First-principles data

Compound, Space group, System, Method, Remark, Result
InP, -, "Na atom occupying an In lattice site, charge -1, spin 1/2, about C3v symmetry", DD-PBE0 on HSE06 geometries, -, net spin on all the In atoms 0.01 electrons; net spin on all the Na atoms 0.05 electrons; net spin on all the P atoms 0.94 electrons
bixbyite In2O3, "Ia-3, no. 206", "complex of a Zn atom occupying an In lattice site and a Mg atom occupying an In lattice site, charge -1, spin 1/2, on the In site with 6 O at a mean 2.18 Å and the In site with 6 O at a mean 2.19 Å, about C1 symmetry", PBEsol on HSE06 geometries, this charge is never the stable one, net spin on all the In atoms -0.01 electrons; net spin on all the Mg atoms 0.00 electrons; net spin on all the O atoms 1.00 electrons; net spin on all the Zn atoms 0.02 electrons